Computed values

Q: What does r2SCAN give for Mo substituting for Ti (site 5 of 5) in HfTi5NbN7 (space group Imm2) (10% Mo) (remark: doubtful: the cells may differ in a second way, such as a distortion that only some of them made, so their differences needn't come from the stated change)?
A: The electronic DOS in a window of about ±0.4 eV centered on the Fermi energy is 0.398 states/eV per atom.

Task: estimate the HSE06 result for an O$_\text{S}$ center (site 1 of 2) in triclinic Sc$_{6}$Ge$_{2}$PS$_{3}$ (space group P-1, triclinic) (1 in 9).
Answer: electronic DOS in a window of about ±0.4 eV centered on the Fermi energy 0.187 states/eV per atom

Q: What does LAK give for tetragonal Mg$_{2}$IrSi$_{2}$ (space group P4/mbm, tetragonal)?
A: The electronic DOS in a window of about ±0.4 eV centered on the Fermi energy is 0.157 states/eV per atom.

Q: What does PBEsol give for a Cd$_\text{Cu}$ center in θ-Al$_{2}$Cu (6.25% Cd)?
A: The electronic DOS in a window of about ±0.4 eV centered on the Fermi energy is 0.344 states/eV per atom.

Q: What does PBEsol give for orthorhombic PbGeSi$_{3}$ (space group Imm2, orthorhombic)?
A: The electronic DOS in a window of about ±0.4 eV centered on the Fermi energy is 0.072 states/eV per atom.

Task: estimate the r2SCAN+rVV10 result for NbNi4Al (space group F-43m).
Answer: electronic DOS in a window of about ±0.4 eV centered on the Fermi energy 0.852 states/eV per atom

Q: What does PBEsol give for trigonal ScTa$_{11}$Nb$_{20}$C$_{16}$ (space group P3m1, trigonal)?
A: The electronic DOS in a window of about ±0.4 eV centered on the Fermi energy is 0.475 states/eV per atom.

Task: estimate the PBEsol result for a neutral H$_\text{i}$ center in cubic RhCu$_{7}$ (space group Fm-3m, cubic) (32-atom cell).
Answer: electronic DOS in a window of about ±0.4 eV centered on the Fermi energy 0.438 states/eV per atom

Task: estimate the r2SCAN result for a Mg$_\text{In}$ center in tetragonal Th$_{2}$Pd$_{2}$In (space group P4/mbm, tetragonal) (1 in 6).
Answer: electronic DOS in a window of about ±0.4 eV centered on the Fermi energy 0.682 states/eV per atom

Task: estimate the PBEsol result for a Zr$_\text{Ti}$ center in hexagonal TiIrGe (space group P6$_{3}$/mmc, hexagonal) (1 in 12).
Answer: electronic DOS in a window of about ±0.4 eV centered on the Fermi energy 0.617 states/eV per atom

Task: estimate the r2SCAN-L result for cubic AuCu$_{4}$Sn (space group F-43m, cubic).
Answer: electronic DOS in a window of about ±0.4 eV centered on the Fermi energy 0.373 states/eV per atom

Q: What does HSE06 give for a Ca$_\text{Mg}$ center (11-fold site) in rhombohedral Mg$_{4}$Ag$_{2}$Cu (space group R-3m, rhombohedral) (1 in 16)?
A: The electronic DOS in a window of about ±0.4 eV centered on the Fermi energy is 0.301 states/eV per atom.

Q: What does HSE06 give for a neutral Mo-on-Nb antisite in Nb3Mo3PtAl (space group R3) (32-atom cell)?
A: The electronic DOS in a window of about ±0.4 eV centered on the Fermi energy is 0.839 states/eV per atom.

Task: estimate the MS0 result for tetragonal Ca$_{3}$Pd$_{2}$ (space group P4/mbm, tetragonal).
Answer: electronic DOS in a window of about ±0.4 eV centered on the Fermi energy 0.432 states/eV per atom

Task: estimate the OFR2 result for orthorhombic HfNb$_{2}$B$_{4}$ (space group Immm, orthorhombic).
Answer: electronic DOS in a window of about ±0.4 eV centered on the Fermi energy 0.175 states/eV per atom

Q: What does r2SCAN+rVV10 give for Cr substituting for V in V2GaC (space group P63/mmc) (1 in 16)?
A: The electronic DOS in a window of about ±0.4 eV centered on the Fermi energy is 0.568 states/eV per atom.